crystal; system; method; remark; result
Cl adatoms on the Si-terminated (011) surface of MnP-type RhSi (axes b < a < c); periodic surface cell of 1.58 square nanometres; RPBE//rev-vdW-DF2; "not checked against measurements; the surface itself rearranges; at best metastable in rev-vdW-DF2; may be far too high, as forms that rebuild the surface were set aside"; "average formation energy per adsorbate at a coverage of 10.7 nm⁻², relative to gas-phase Cl2 -1.16 eV; average formation energy per adsorbate at a coverage of 11.4 nm⁻², relative to gas-phase Cl2 -0.94 eV"
NH adsorbed on W(110); periodic surface cell of 1.14 square nanometres; RPBE//rev-vdW-DF2; -; "integral formation energy per adsorbate at 0.9 nm⁻², NH3(g)/H2(g) references -1.11 eV; integral formation energy per adsorbate at 3.5 nm⁻², NH3(g)/H2(g) references -1.10 eV; integral formation energy per adsorbate at 5.3 nm⁻², NH3(g)/H2(g) references -1.08 eV; integral formation energy per adsorbate at 7.0 nm⁻², NH3(g)/H2(g) references -1.00 eV; integral formation energy per adsorbate at 8.8 nm⁻², NH3(g)/H2(g) references -0.97 eV; integral formation energy per adsorbate at 10.5 nm⁻², NH3(g)/H2(g) references -0.88 eV"
(CH3)3CN adsorbed on Mo(111); periodic surface cell of 1.55 square nanometres; optB88-vdW//rev-vdW-DF2; "not checked against measurements; a forced packing, past saturation"; average formation energy per adsorbate at a coverage of 5.8 nm⁻², relative to gas-phase CH4, NH3 and H2 3.29 eV
adsorbed layer of iodine atoms on the Si termination of C49-TiSi2(021) (lattice constants a < c < b); periodic surface cell of 1.36 square nanometres; r2SCAN+rVV10//rev-vdW-DF2; not checked against measurements; "average formation energy per adsorbate at a coverage of 6.6 nm⁻², relative to gas-phase I2 -1.54 eV; average formation energy per adsorbate at a coverage of 7.4 nm⁻², relative to gas-phase I2 -1.45 eV"
adsorbed layer of CH3C on Si-terminated NiSi2(111); periodic surface cell of 1.15 square nanometres; optB88-vdW//rev-vdW-DF2; not checked against measurements; integral formation energy per adsorbate at 0.9 nm⁻², CH4(g)/H2(g) references 2.45 eV
atomic P adlayer on Si-terminated Mo3Si(110); periodic surface cell of 1.35 square nanometres; r2SCAN+rVV10//rev-vdW-DF2; not checked against measurements; "integral formation energy per adsorbate at 0.7 nm⁻², PH3(g)/H2(g) references -1.30 eV; integral formation energy per adsorbate at 3.0 nm⁻², PH3(g)/H2(g) references -1.31 eV; integral formation energy per adsorbate at 5.9 nm⁻², PH3(g)/H2(g) references -1.03 eV; integral formation energy per adsorbate at 8.9 nm⁻², PH3(g)/H2(g) references -0.95 eV; integral formation energy per adsorbate at 10.3 nm⁻², PH3(g)/H2(g) references -0.84 eV; integral formation energy per adsorbate at 11.8 nm⁻², PH3(g)/H2(g) references -0.73 eV"
CH adsorbate layer on the mixed Mo–Si termination of tetragonal MoSi2(110); periodic surface cell of 1.25 square nanometres; optB88-vdW//rev-vdW-DF2; "not checked against measurements; the surface itself rearranges; may be far too high, as forms that rebuild the surface were set aside"; integral formation energy per adsorbate at 9.6 nm⁻², CH4(g)/H2(g) references 1.58 eV
adlayer of atomic Ru on Ru/Si-terminated CsCl-type RuSi(110); periodic surface cell of 0.97 square nanometres; RPBE//rev-vdW-DF2; "not checked against measurements; lies above a mixture of thinner and denser layers in rev-vdW-DF2; the program warned about an electronic state"; "adsorbate formation energy averaged over the layer, 8.2 nm⁻², taking Ru(s) as the zero of energy for Ru 1.02 eV; adsorbate formation energy averaged over the layer, 14.4 nm⁻², taking Ru(s) as the zero of energy for Ru 0.74 eV"
adsorbed layer of CHC on Si-terminated Mo5Si3(110); periodic surface cell of 1.01 square nanometres; rev-vdW-DF2; not checked against measurements; "integral formation energy per adsorbate at 1.0 nm⁻², CH4(g)/H2(g) references 2.77 eV; integral formation energy per adsorbate at 3.0 nm⁻², CH4(g)/H2(g) references 2.93 eV; integral formation energy per adsorbate at 4.0 nm⁻², CH4(g)/H2(g) references 3.09 eV"
an adlayer of SiH on Si-terminated ZrSi2(021) (axes c < a < b); 0.92 nm² cell; optB88-vdW//rev-vdW-DF2; "not checked against measurements; lies above a mixture of thinner and denser layers in rev-vdW-DF2"; integral formation energy per adsorbate at 4.4 nm⁻², SiH4(g)/H2(g) references -0.42 eV
Ti-adsorbed γ-TiAl(110), Al-terminated; periodic surface cell of 1.37 square nanometres; rev-vdW-DF2; "not checked against measurements; lies above a mixture of thinner and denser layers in rev-vdW-DF2"; "adsorbate formation energy averaged over the layer, 4.4 nm⁻², taking Ti(s) as the zero of energy for Ti 0.35 eV; adsorbate formation energy averaged over the layer, 11.7 nm⁻², taking Ti(s) as the zero of energy for Ti 0.21 eV; adsorbate formation energy averaged over the layer, 13.1 nm⁻², taking Ti(s) as the zero of energy for Ti 0.18 eV; adsorbate formation energy averaged over the layer, 16.1 nm⁻², taking Ti(s) as the zero of energy for Ti 0.14 eV"
Me-amd-covered Ni(111); 0.85 nm² cell, Me-amd: N,N'-dimethylacetamidinate; r2SCAN+rVV10//rev-vdW-DF2; "not checked against measurements; at best metastable in rev-vdW-DF2; a forced packing, past saturation"; average formation energy per adsorbate at a coverage of 4.7 nm⁻², relative to gas-phase CH4, NH3 and H2 4.61 eV
layer of adsorbed CH3O on the Si-terminated PtSi(011) slab (axes labelled so that b < a < c); periodic surface cell of 1.58 square nanometres; r2SCAN+rVV10//rev-vdW-DF2; not checked against measurements; "average formation energy per adsorbate at a coverage of 0.6 nm⁻², relative to gas-phase CH4, H2O and H2 -0.58 eV; average formation energy per adsorbate at a coverage of 2.5 nm⁻², relative to gas-phase CH4, H2O and H2 -0.62 eV; average formation energy per adsorbate at a coverage of 3.8 nm⁻², relative to gas-phase CH4, H2O and H2 -0.62 eV; average formation energy per adsorbate at a coverage of 5.1 nm⁻², relative to gas-phase CH4, H2O and H2 -0.63 eV"
N(CH3)2* on Si/Ti-terminated Ti5Si3(0001); periodic surface cell of 1.44 square nanometres; rev-vdW-DF2; not checked against measurements; average formation energy per adsorbate at a coverage of 4.2 nm⁻², relative to gas-phase CH4, NH3 and H2 0.67 eV
adlayer of Cp on Ni/Si-terminated NiSi(010) (axes b < a < c); periodic surface cell of 1.16 square nanometres; RPBE//rev-vdW-DF2; not checked against measurements; "integral formation energy per adsorbate at 0.9 nm⁻², CH4(g)/H2(g) references 5.84 eV; integral formation energy per adsorbate at 1.7 nm⁻², CH4(g)/H2(g) references 6.06 eV; integral formation energy per adsorbate at 2.6 nm⁻², CH4(g)/H2(g) references 6.28 eV; integral formation energy per adsorbate at 3.5 nm⁻², CH4(g)/H2(g) references 6.67 eV"
adlayer of tmm on Ru(10-15); 1.35 nm² cell, tmm: trimethylenemethane; optB88-vdW//rev-vdW-DF2; -; "integral formation energy per adsorbate at 0.7 nm⁻², CH4(g)/H2(g) references 1.92 eV; integral formation energy per adsorbate at 1.5 nm⁻², CH4(g)/H2(g) references 1.99 eV; integral formation energy per adsorbate at 3.0 nm⁻², CH4(g)/H2(g) references 2.20 eV; integral formation energy per adsorbate at 3.7 nm⁻², CH4(g)/H2(g) references 2.62 eV"